DFT results

ordered LiIn₁.₇₅Al₀.₂₅GeSb (#156) by r²SCAN+rVV10 => V/N 25.6 Å^3/atom
B₆TeO₁₂ (#148) by DFT-r2SCAN => V/N 14.1 Å^3/atom
cesium nickel telluride (Cs₂NiTe₂) (#55), temperature: 600, bands: hse06, doping: 21 by r²SCAN's bands fitted to HSE06's (with spin-orbit coupling) => signed HSE06+SOC energy gap of the underlying bands (negative = overlap) 1.70 eV
Y-Mg compound Y₂Mg₁₇ (#166) by DFT-r2SCAN => maximum zone-center phonon frequency without the nonanalytic correction 346 cm⁻¹, lowest optical phonon frequency 68 cm⁻¹, ν(Y) for oscillation in unison with its own images 90 cm⁻¹
Hf-Ta-Mo-Ga compound HfTa₈MoGa₂ (#66), (110) surface by DFT-r2SCAN => surface energy 2.36 J/m^2
Li₂Ti₃Pd₂AuAl₃ (#44) by B3LYP, of the electrons alone, at long wavelengths => birefringence 0.091, RI 4.729
calcium magnesium nickel hydride (CaMgNi₂H₆) (#225) by DFT-PBEsol => calculated density 3.98 g/cm3, energy above the lowest-energy combination of other phases 9 meV/atom, electronic DOS g(E_F) 0.15 per eV per atom
BaOsIrB2 (I-4m2) by DFT-r2SCAN => calculated density 9.91 g/cm3, energy above the lowest-energy combination of other phases -2 meV/atom, crystal binding energy relative to isolated atoms 6.37 eV per atom, electronic DOS g(E_F) 0.54 per eV per atom
CaLaGa4 (P6/mmm) by vdW-DF-cx => formation energy from the elements -0.63 eV per atom
Si₂O₃ (#190) by DFT-HSE06 => calculated minimum direct band gap 5.67 eV
RbBaYWO₆ (#216), temperature: 900, bands: hse06, carriers: electrons, doping: 19 by AMSET without the carriers' screening of phonons (r²SCAN's bands fitted to HSE06's, with spin-orbit coupling) => Seebeck coefficient calculated with AMSET at 900 K and an electron concentration of 10¹⁹ cm⁻³ -534 uV/K, maximum n-type power factor at 900 K (AMSET) 9.8 μW/(cm K²), peak n-type thermoelectric power factor S²σ at 900 K along the most favorable axis, from AMSET 9.8 μW/(cm K²), thermoelectric power factor (PF) anisotropy ratio, best/worst axis, with electron doping optimised for the best axis (AMSET, T = 900 K) 1.0, ZT at optimal n-type doping (T = 900 K, assumed κ_L) 0.64
ice XI (H₂O) by DFT-HSE06 => calculated energy band gap 7.30 eV [experiment: H2O (ice, P63/mmc): optical gap 7.4 eV (ultraviolet absorption edge)]
Mo₂GaC MAX phase (#194) by DFT-PBEsol => incompressibility 207 GPa
Sr2Bi2O5 (Pnma) by DFT-r2SCAN => modulus of rigidity 28 GPa, tensile modulus 72 GPa
YBiO3 (P4/nmm) by DD-r²SCANH with spin-orbit coupling => energy by which the lowest direct gap exceeds the band gap with the DD-r2SCANH functional 0.15 eV
rubidium nickel gallium arsenide (RbNiGa₄As₂) (#166) by DFT-r2SCAN => formation energy from the elements -0.42 eV per atom